Computed values

Formula; System; Theory; Remark; Core-level Ti 2p3/2 binding energy (from the vacuum level of the adsorbate-free surface, calibrated to one measured line) [eV]
hydroxylated anatase TiO2(001), with 4.7 terminal OH per nm²; "surface Ti atom (bonded to 5 O, and to O of the adsorbate; 1.6 Å below the adsorbate-free surface's top heavy atom; one of 2 alike) beside intact adsorbed Si(nPr)(OMe)3, coverage 0.78 per nm²"; PBEsol ΔSCF on r²SCAN+rVV10 geometries; "its lab check passed, but had no case like this; the real surface's full reconstruction is left out; its calibration, in a metal, may not carry over; less sure, as electrons probably drifted into a level that the hole pulls down; less sure for a transition metal in a compound"; 462.96